InCdAsS (Pmn2_1), temperature: 300
functional: Boltzmann equation in the hybrid HSE06
κl,avg (HSE06, T = 300 K): 12.59 W/m·K
lattice thermal conductivity along the least conductive direction at 300 K (BTE, HSE06): 11.37 W/m·K
max/min LTC anisotropy at 300 K (DFT-HSE06 + BTE): 1.21
phonon ⟨Γ/ω⟩ at 300 K (HSE06, BTE): 1.08 %
HSE06 BTE fraction of phonon thermal conductivity arising from intermode tunneling at 300 K: 0.51 %

BaSn3 (P63/mmc), (0001) surface
functional: DFT (r2SCAN)
surface energy σ: 0.3 J/m²